Calculated properties

r2SCAN meta-GGA gives a complex of phosphorus on the indium site and a magnesium-on-indium substitution (P_In–Mg_In) in InP (charge +1, Cs symmetry, local vibrational mode: the 6th highest of 12 found about its light atoms, mostly of atoms other than the defect's P and Mg, in a phonon gap) (remark: further local modes may be missing) a share of the mode's kinetic energy (on a P 2.50 Å from the defect's Mg, the higher in share of 2 such) of 0.03 and a share of the mode's kinetic energy (on a P 2.50 Å from the defect's Mg, the lower in share of 2 such) of 0.03.
rev-vdW-DF2 predicts that a bilayer of H-MoSTe (Te-Mo-S from the bottom) on MoSe2 in AbA BcB stacking (sites lettered from the bottom, anions in capitals, strained to a common lattice) (remark: not checked against measurements; sensitive to the choice of valence shells) has an interlayer spacing between the facing atomic planes of 3.389 Å.
HSE06 (partly with r2SCAN force constants) + T-matrix and Boltzmann transport gives Pb on Zn's site in wurtzite ZnO in P63mc (neutral, 1e20 defects/cm³) (remark: the same calculation in r2SCAN missed its lab check) a lattice thermal conductivity at 300 K (perpendicular to c) of 26.0 W/(m K) and a lattice thermal conductivity at 300 K (along c) of 28.8 W/(m K).
LAK with a full core hole on r2SCAN geometries gives an O atom (neighbours Zn at 1.94 Å (which has 4 O), Zn at 2.00 Å (3 O), Zn at 2.00 Å (4 O), Zn at 2.13 Å (4 O); 2.59 Å from the defect) at an O vacancy (charge 0; the missing O was bonded to 4 Zn; nearest metals Zn at 1.6 Å, Zn at 1.8 Å, Zn at 1.9 Å, Zn at 2.1 Å and Zn at 3.5 Å) in amorphous In-Zn oxide (In:Zn = 1:3) (1 eV broadening, energy scale calibrated to ZnO's measured peak) (remark: not checked against measurements; a learned potential made the glass) a peak cross-section of the O K-edge absorption (1st of 3 peaks) of 0.99 Mb, a peak cross-section of the O K-edge absorption (2nd of 3 peaks) of 0.51 Mb and a peak cross-section of the O K-edge absorption (3rd of 3 peaks) of 0.38 Mb.